With revPBE+D3(BJ), we obtain for Ga2BAs3 (100) (Imm2) (5.7 Å thick layer) an electron affinity of 4.61 eV.